Formula, Symmetry, Method, "Absorption cross section per particle volume (C_abs/V) for a small sphere immersed in water, 400 to 700 nm [μm²/μm³]", "Absorption cross section per particle volume (C_abs/V) for a small sphere immersed in water, 700 to 1350 nm [μm²/μm³]"
Ru3Rh, Pmm2, r2SCAN, 5.5, 2.5
Zr2IrZn6, "P-3m1, no. 164", r2SCAN, 14, 4.8
ScZr2In, "I4/mmm, no. 139", r2SCAN, 15, 4.5
Pd8Bi2Se, "Immm, no. 71", r2SCAN, 19, 5.3